Computed values

Formula & Space group & System & Theory & Result \\
\hline
SiGeO$_{4}$ & P$\bar{3}$m1 & - & rVV10 & mass density 4.337 g/cc; nearest-neighbor distance averaged over all atoms 1.886 Å; a-axis length 2.821 Å; lattice parameter c 18.30 Å; O-site bond length averaged over the 3 nearest neighbours 1.886 Å \\
Na2BeGeP2 & P3m1 & on the lattice of Na2BeGeAs2 & r²SCAN & calculated band gap 1.34 eV \\
ReW3Se7Te & P3m1, no. 156 & - & r²SCAN+D3(BJ) & mean atomic volume 20.9 A^3/atom \\
PbZrHf$_{2}$O$_{8}$ & P$\bar{4}$2m & - & HSE06 & calculated direct band gap 3.818 eV; median photon energy hν for optical transitions 9.482 eV \\
Al$_{12}$NbHf$_{3}$ & Im$\bar{3}$m & keeping the Ti$_{3}$NbAl$_{12}$ lattice & r²SCAN & reflectivity at 589 nm 50.81 %; refractive index n (λ = 589 nm) 2.281; extinction coefficient k at 589 nm 2.790; refractive index n (λ = 193 nm) 1.484; extinction coefficient k at 193 nm 2.863 \\
Mn5Au7 & C2/m & - & MACE-MPA-0 (machine-learned potential) & bulk modulus 111 GPa \\
Cu$_{7}$Sb & Fm$\bar{3}$m & - & SevenNet-0 (machine-learned potential) & bulk modulus 122 GPa \\
FeCo3 & P4/mmm & on the lattice of FeRu3 & HSE06 & net magnetic moment μ 1.34 μB per atom \\